Simulation summary

At the PET-OMat-S (machine-learned potential) level, Ni₆InSb (P6̄m2) shows a bulk modulus B of 157 GPa.
According to DFT-LDA, SrPb₃S₄ (Pm3̄m) has a bulk modulus B of 64 GPa.
According to MACE-MPA-0 (machine-learned potential), Hf₂Au₃ (P4/nmm) has a bulk modulus B of 157 GPa.
According to PET-OMat-S (machine-learned potential), Ni₈Sn (I4/mmm) has a bulk modulus B of 182 GPa.
According to PET-OMat-S+D3(BJ) (machine-learned potential), HfZrS₃Se (Pm) has a bulk modulus B of 37 GPa.
According to PET-OMat-S (machine-learned potential), V₆IrGa (Pm3̄) has a bulk modulus B of 195 GPa.
According to PET-OMat-S (machine-learned potential), Li₂Cu₃Ni₃ (Fmmm) has a bulk modulus B of 117 GPa.
At the PET-OMAD-S (machine-learned potential) level, Zn₇Se₆Te (Imm2) shows a bulk modulus B of 60 GPa.
According to DFT (PBEsol), Zr2Pd2Ag2InAl (P-4m2) has a bulk modulus B of 142 GPa.
At the DFT (PBEsol) level, Y₃RuNi₂ (P4/mmm) shows a bulk modulus B of 102 GPa.
At the DFT (PBEsol) level, MnCuPtAu (Pmmm) shows a bulk modulus B of 184 GPa.
According to PET-OMAD-S (machine-learned potential), BaSrAg₂As₂ (P3̄m1) has a bulk modulus B of 51 GPa.
At the PET-OMAD-S (machine-learned potential) level, SrZn₂AlGe (I4mm) shows a bulk modulus B of 58 GPa.
According to rVV10, W₃Te₅O (Cm) has a bulk modulus B of 40 GPa.
At the MACE-MPA-0 (machine-learned potential) level, SrCaAuBi (F-43m) shows a bulk modulus B of 35 GPa.
At the DFT (PBEsol) level, CaAl₂SnO₆ (R3) shows a bulk modulus B of 168 GPa.